Crystal, Symmetry, Case, Functional, Result, measured
trigonal AgCo4Ni3, P3m1, -2.25% (0001) biaxial strain, PBEsol+DMFT, long-time d-shell moment in the paramagnet (maximum over sites) 0.797 Bohr magnetons; maximum instantaneous local moment of a d shell 1.619 Bohr magnetons; quasiparticle mass enhancement factor m*/m_b 2.130, -
Zn2PtO4, Cmmm, -, DFT (r2SCAN), electron effective mass m* 0.30 m0, -
A-type Y2O3, P-3m1, "-3% uniaxial strain along [11-20], other dimensions held", DFT (PBEsol), hole effective mass (harmonic mean over directions) 0.858 m0; elastic strain energy 10.56 meV atom⁻¹; applied uniaxial stress (σ > 0 for tension) -8.526 GPa, -
monoclinic Ba2Ag2Zn4GaPb, C2, -, DFT (r2SCAN), V/N 24 Å^3/atom, -
6H-SiC, P63mc, -, HLE17, strong optical absorption onset E_onset at 10 μm⁻¹ 5.391 eV; R(589 nm) 19.11 %; refractive index at 589 nm 2.553; Im(ñ) at 589 nm 0.000; refractive index at 193 nm 3.939; Im(ñ) at 193 nm 0.889, "refractive index = 2.6 (6H, visible range)"
hexagonal Mg3RuPd2Pb3, P-62m, lattice fixed to that of Mg3RuPd2Sn3, HSE12s, mean density of states in a window of roughly ±0.2 eV centred on E_F 0.358 states/eV per atom, -
monoclinic TaMo2W3Al2, C2, -, EAM (force field), V/N 17 Å^3/atom, -
rhombohedral TlAgMnSnCl6, R3, lattice fixed to that of TlAgMnSnBr6, PBEsol+DMFT, long-time d-shell moment in the paramagnet (maximum over sites) 4.888 Bohr magnetons; maximum instantaneous local moment of a d shell 4.899 Bohr magnetons, -